First-principles data

tetragonal MoFe3Al6Si2 (P4/nmm); GGA-PBEsol; E_form -0.4 eV per atom
monoclinic Ta2Te5 (C2/m); r2SCAN+rVV10; E_form -0.3 eV per atom
CuCF6 (I4/mcm); r2SCAN+rVV10; E_form -1.8 eV per atom
trigonal Fe6InRh5O18 (P3); r2SCAN+U; E_form -1.4 eV per atom